Computed values

Ba4VN4 (P-1) by HSE06 with spin–orbit coupling → σ/τ (undoped, best-conducting axis, 300 K) 0.0064 ×10¹⁸ per Ω m s, σ/τ (undoped, best-conducting axis, 600 K) 0.54 ×10¹⁸ per Ω m s, σ/τ (undoped, best-conducting axis, 900 K) 2.7 ×10¹⁸ per Ω m s, second-largest principal value of intrinsic σ/τ at room temperature 0.0019 ×10¹⁸ per Ω m s, second-largest principal value of intrinsic σ/τ at 600 K 0.15 ×10¹⁸ per Ω m s, second-largest principal value of intrinsic σ/τ at 900 K 0.79 ×10¹⁸ per Ω m s
orthorhombic cobalt diantimonide (CoSb2) (Pnnm, No. 58) by HSE06 with spin–orbit coupling → σc/τ (undoped, 300 K) 720 ×10¹⁸ per Ω m s, σc/τ (undoped, 600 K) 720 ×10¹⁸ per Ω m s, σc/τ (undoped, 900 K) 730 ×10¹⁸ per Ω m s
TaPtTe5 (Cmcm) by r²SCAN with spin–orbit coupling (remark: The undoped crystal's own electrons and holes change the coefficient by 10 μV/K or more up to 10²¹ per cm³ at 300 K, up to 10²¹ at 600 K and up to 10²¹ at 900 K, and the second set's often at heavier doping and lower temperature too. Those values, of which some even have their sign reversed, hang on the overlap, and on giving electrons and holes the same relaxation time. r2SCAN can close a real gap) → σc/τ (undoped, 300 K) 130 ×10¹⁸ per Ω m s, σc/τ (undoped, 600 K) 130 ×10¹⁸ per Ω m s, σc/τ (undoped, 900 K) 130 ×10¹⁸ per Ω m s
tetragonal Ni4Ti3Sb4 (I-42m, No. 121) by r²SCAN with spin–orbit coupling (remark: The undoped crystal's own electrons and holes change the coefficient by 10 μV/K or more up to 10¹⁸ per cm³ at 600 K and up to 10²⁰ at 900 K, and the second set's often at heavier doping and lower temperature too. Those values, of which some even have their sign reversed, hang on the gap, and on giving electrons and holes the same relaxation time. HSE06 gives these bands a gap of 0.81 eV) → relaxation-time-normalized electrical conductivity of the undoped crystal parallel to the a axis at 600 K 0.014 ×10¹⁸ per Ω m s, relaxation-time-normalized electrical conductivity of the undoped crystal parallel to the a axis at 900 K 0.24 ×10¹⁸ per Ω m s, σc/τ (undoped, 600 K) 0.015 ×10¹⁸ per Ω m s, σc/τ (undoped, 900 K) 0.28 ×10¹⁸ per Ω m s
monoclinic InSiS3 (C2/m, No. 12) by r²SCAN with spin–orbit coupling → σ/τ (undoped, 900 K) 0.00015 ×10¹⁸ per Ω m s
hexagonal ordered Sr0.5Ca0.5As (P-62m, No. 189) by HSE06 with spin–orbit coupling → relaxation-time-normalized electrical conductivity of the undoped crystal parallel to the a axis at room temperature 1.8e-05 ×10¹⁸ per Ω m s, relaxation-time-normalized electrical conductivity of the undoped crystal parallel to the a axis at 600 K 0.012 ×10¹⁸ per Ω m s, relaxation-time-normalized electrical conductivity of the undoped crystal parallel to the a axis at 900 K 0.13 ×10¹⁸ per Ω m s, σc/τ (undoped, 300 K) 0.00013 ×10¹⁸ per Ω m s, σc/τ (undoped, 600 K) 0.10 ×10¹⁸ per Ω m s, σc/τ (undoped, 900 K) 1.2 ×10¹⁸ per Ω m s
monoclinic SnBeAsP (Cc, No. 9) by HSE06 with spin–orbit coupling → σ/τ (undoped, best-conducting axis, 900 K) 0.0027 ×10¹⁸ per Ω m s, second-largest principal value of intrinsic σ/τ at 900 K 0.0019 ×10¹⁸ per Ω m s, intrinsic conductivity per relaxation time σ/τ at 900 K along the least conductive axis 0.00085 ×10¹⁸ per Ω m s
RuSbAs (Pmn21) by r²SCAN with spin–orbit coupling (remark: The undoped crystal's own electrons and holes change the coefficient by 10 μV/K or more up to 10¹⁹ per cm³ at 600 K and up to 10²⁰ at 900 K, and the second set's often at heavier doping and lower temperature too. Those values hang on the gap, and on giving electrons and holes the same relaxation time. r2SCAN usually makes a gap too narrow. HSE06 gives these bands a gap of 0.72 eV) → relaxation-time-normalized electrical conductivity of the undoped crystal parallel to the a axis at room temperature 0.0023 ×10¹⁸ per Ω m s, relaxation-time-normalized electrical conductivity of the undoped crystal parallel to the a axis at 600 K 0.29 ×10¹⁸ per Ω m s, relaxation-time-normalized electrical conductivity of the undoped crystal parallel to the a axis at 900 K 2.0 ×10¹⁸ per Ω m s, intrinsic electrical conductivity in the b direction divided by the relaxation time at room temperature 0.0026 ×10¹⁸ per Ω m s, intrinsic electrical conductivity in the b direction divided by the relaxation time at 600 K 0.32 ×10¹⁸ per Ω m s, intrinsic electrical conductivity in the b direction divided by the relaxation time at 900 K 2.1 ×10¹⁸ per Ω m s
tetragonal ordered Sn0.25Ge0.5Si0.25 (I-42d, No. 122) by HSE06 with spin–orbit coupling → relaxation-time-normalized electrical conductivity of the undoped crystal parallel to the a axis at 600 K 0.0012 ×10¹⁸ per Ω m s, relaxation-time-normalized electrical conductivity of the undoped crystal parallel to the a axis at 900 K 0.047 ×10¹⁸ per Ω m s, σc/τ (undoped, 600 K) 0.00087 ×10¹⁸ per Ω m s, σc/τ (undoped, 900 K) 0.037 ×10¹⁸ per Ω m s
alpha-tin monoselenide (Pnma, No. 62) by r²SCAN with spin–orbit coupling (remark: The undoped crystal's own electrons and holes change the coefficient by 10 μV/K or more up to 10¹⁸ per cm³ at 900 K, and the second set's often at heavier doping and lower temperature too. Those values hang on the gap, and on giving electrons and holes the same relaxation time. r2SCAN usually makes a gap too narrow. HSE06 gives these bands a gap of 1.01 eV) → relaxation-time-normalized electrical conductivity of the undoped crystal parallel to the a axis at 600 K 0.0013 ×10¹⁸ per Ω m s, relaxation-time-normalized electrical conductivity of the undoped crystal parallel to the a axis at 900 K 0.057 ×10¹⁸ per Ω m s, intrinsic electrical conductivity in the b direction divided by the relaxation time at 600 K 0.0023 ×10¹⁸ per Ω m s, intrinsic electrical conductivity in the b direction divided by the relaxation time at 900 K 0.069 ×10¹⁸ per Ω m s, σc/τ (undoped, 600 K) 0.0021 ×10¹⁸ per Ω m s, σc/τ (undoped, 900 K) 0.061 ×10¹⁸ per Ω m s
tetragonal CdHg4TeSe4 (I-4m2, No. 119) by r²SCAN with spin–orbit coupling (remark: The undoped crystal's own electrons and holes change the coefficient by 10 μV/K or more up to 10¹⁹ per cm³ at 300 K, up to 10²⁰ at 600 K and up to 10²⁰ at 900 K, and the second set's often at heavier doping and lower temperature too. Those values, of which some even have their sign reversed, hang on the gap, and on giving electrons and holes the same relaxation time. r2SCAN can close a real gap) → σ/τ (undoped, 300 K) 0.76 ×10¹⁸ per Ω m s, σ/τ (undoped, 600 K) 2.1 ×10¹⁸ per Ω m s, σ/τ (undoped, 900 K) 3.7 ×10¹⁸ per Ω m s
tetragonal Ga3CuAs2Se2 (P-4m2, No. 115) by HSE06 with spin–orbit coupling → σ/τ (undoped, 600 K) 0.00044 ×10¹⁸ per Ω m s, σ/τ (undoped, 900 K) 0.017 ×10¹⁸ per Ω m s
Pt5InP (P4/mmm) by r²SCAN with spin–orbit coupling (remark: The undoped crystal's own electrons and holes change the coefficient by 10 μV/K or more up to 10²⁰ per cm³ at 300 K, up to 10²¹ at 600 K and up to 10²¹ at 900 K, and the second set's often at heavier doping and lower temperature too. Those values, of which some even have their sign reversed, hang on the overlap, and on giving electrons and holes the same relaxation time. r2SCAN can close a real gap. HSE06 gives these bands no gap) → σ/τ (undoped, 300 K) 210 ×10¹⁸ per Ω m s, σ/τ (undoped, 600 K) 210 ×10¹⁸ per Ω m s, σ/τ (undoped, 900 K) 220 ×10¹⁸ per Ω m s
tetragonal SnZn2SiP4 (I-4, No. 82) by HSE06 with spin–orbit coupling → σ/τ (undoped, 900 K) 4.5e-05 ×10¹⁸ per Ω m s
monoclinic Pt2AgS4 (P2/m, No. 10) by HSE06 with spin–orbit coupling → σ/τ (undoped, 600 K) 0.00012 ×10¹⁸ per Ω m s, σ/τ (undoped, 900 K) 0.0082 ×10¹⁸ per Ω m s
orthorhombic SnAu2BaS4 (C222_1, No. 20) by HSE06 with spin–orbit coupling → σ/τ (undoped, 900 K) 0.00059 ×10¹⁸ per Ω m s